First-principles data

At the PET-OMAD-S (machine-learned potential) level, CdAl4SbAs2PSe (space group Pm) shows a shear sound speed (polycrystalline) of 2.722 km/s and a Debye temperature from elastic constants of 311.9 K.
At the PET-MAD-S 1.6 (machine-learned potential) level, Pd6Cu6InSn2 (space group #12) shows a shear sound speed (polycrystalline) of 1.685 km/s and a Debye temperature from elastic constants of 231.2 K.